Formula; System; Theory; Remark; Result
amorphous SiO2 with 4.1 OH per nm²; "reaction [C4H7O2]* + Hf(NMe2)4 → NMe2* + [C4H7O2]Hf(NMe2)3 (Hf(NMe2)4 = tetrakis(dimethylamido)hafnium) at a full inhibitor layer of butanoic acid (bound by nPrCOOH + OH* → C4H7O2* + H2O; 3.4 per nm²), 1.45 nm² cell, gas at 10 Pa"; transition-state theory on rev-vdW-DF2//r²SCAN+rVV10; "not checked against measurements; an unconfirmed saddle; one patch of a glass that a learned potential made; the separated products may be too high; the slab has a lower form; with estimated vibrations"; "log10(r_net / s⁻¹) per site at 150 °C, competing reactions neglected -16.4; log10(r_net / s⁻¹) per site at 250 °C, competing reactions neglected -14.3; log10(r_net / s⁻¹) per site at 350 °C, competing reactions neglected -12.8"
amorphous Si3N4, surface groups: 4.3 NH2/nm² + 4.3 NH/nm²; reaction NH2* + CF3C2H4SH → C3H4F3S* + NH3, at a gas pressure of 10 Pa, in a 1.16 nm² simulation cell; transition-state theory on optB88-vdW//r²SCAN+rVV10; "r2SCAN+rVV10 missed its lab check on sticking probabilities; its edge-sharing tetrahedra may be unusually reactive; one patch of a glass that a learned potential made; the slab has a lower form"; "log10(r_net / s⁻¹) per site at 150 °C, competing reactions neglected -3.8; log10(r_net / s⁻¹) per site at 250 °C, competing reactions neglected -3.4; log10(r_net / s⁻¹) per site at 350 °C, competing reactions neglected -3.2; log10(r_net / s⁻¹) per site at 450 °C, competing reactions neglected -3.0"
bare W(110); reaction AlEt3 → AlEt2* + Et* (AlEt3 = triethylaluminium), 1.13 nm² cell, gas at 10 Pa; transition-state theory on rev-vdW-DF2//r²SCAN+rVV10; "this method missed its lab check on sticking probabilities; a lower path may exist; a lower, reacted state exists; the saddle may be that of another motion"; "log10(r_net / s⁻¹) per site at 150 °C, competing reactions neglected 4.4; log10(r_net / s⁻¹) per site at 250 °C, competing reactions neglected 4.3; log10(r_net / s⁻¹) per site at 350 °C, competing reactions neglected 4.3; log10(r_net / s⁻¹) per site at 450 °C, competing reactions neglected 4.0"
amorphous Al2O3 film surface with an areal OH density of 7.2/nm²; reaction SiCl4 → SiCl3* + Cl*, at a gas pressure of 10 Pa, in a 1.11 nm² simulation cell; transition-state theory on r²SCAN+rVV10; "this method missed its lab check on sticking probabilities; a higher saddle may lie on the way; a product has no bond to the surface, and might desorb; includes a surface proton's move; one patch of a glass that a learned potential made; other bonds change too; the product can fall back, so it assumes a further step that takes 1 s; the slab has a lower form; with estimated vibrations"; "log10(r_net / s⁻¹) per site at 150 °C, competing reactions neglected 0.2; log10(r_net / s⁻¹) per site at 250 °C, competing reactions neglected -2.4; log10(r_net / s⁻¹) per site at 350 °C, competing reactions neglected -4.2; log10(r_net / s⁻¹) per site at 450 °C, competing reactions neglected -5.4"
amorphous HfO2 film surface with an areal OH density of 6.7/nm²; reaction AlMe2(OiPr) → AlMe(OiPr)* + Me* (AlMe2(OiPr) = isopropoxodimethylaluminium), at a gas pressure of 10 Pa, in a 1.19 nm² simulation cell; transition-state theory on optB88-vdW//r²SCAN+rVV10; "r2SCAN+rVV10 missed its lab check on sticking probabilities; includes a rearrangement of the surface; one patch of a glass that a learned potential made; the product can fall back, so it assumes a further step that takes 1 s; with estimated vibrations"; "log10(r_net / s⁻¹) per site at 150 °C, competing reactions neglected -5.3; log10(r_net / s⁻¹) per site at 250 °C, competing reactions neglected -4.4; log10(r_net / s⁻¹) per site at 350 °C, competing reactions neglected -3.7; log10(r_net / s⁻¹) per site at 450 °C, competing reactions neglected -3.3"
clean Ru(0001) surface; "reaction [C6H15O3Si]* + HfCl4 → Cl* + [C6H15O3Si]HfCl3* at a full inhibitor layer of trimethoxy(propyl)silane (bound by Si(nPr)(OMe)3 → SiC6H15O3* + ½ H2; 1.9 per nm²), at a gas pressure of 10 Pa, in a 1.57 nm² simulation cell"; transition-state theory on rev-vdW-DF2//r²SCAN+rVV10; "not checked against measurements; from a constrained structure, not a true saddle; other bonds change too; the product can fall back, so it assumes a further step that takes 1 s; with estimated vibrations"; "log10(r_net / s⁻¹) per site at 150 °C, competing reactions neglected -4.5; log10(r_net / s⁻¹) per site at 250 °C, competing reactions neglected -6.1; log10(r_net / s⁻¹) per site at 350 °C, competing reactions neglected -7.2"